First-principles data

Crystal & Case & Method & Remark & Mean polar off-centring of magnesium along the a axis [Å] & Average polar displacement of Mg along b [Å] & Mean polar displacement Δ_Mg along c [Å] & Ionic contribution to the polarization based on formal charges [μC/cm2] \\
\hline
a (001) superlattice of rock-salt MgO and BeO & 2 and 1 cation planes in turn, stress-free, space group Cm, pseudocubic axes a ≤ b & PBEsol & not checked against measurements; the rock-salt cell is probably only metastable; functionals give different forms of the rock-salt cell; functionals disagree on how polar it is & 0.096 & 0.096 & 0.253 & 82.0 \\
rock-salt MgO with 8 Cd for Mg in 16 formula units & one quasi-random cell, stress-free, space group P1, pseudocubic axes a ≤ b ≤ c & r2SCAN+rVV10 & not checked against measurements; includes local shifts around the defects & 0.002 & 0.001 & 0.004 & 0.1 \\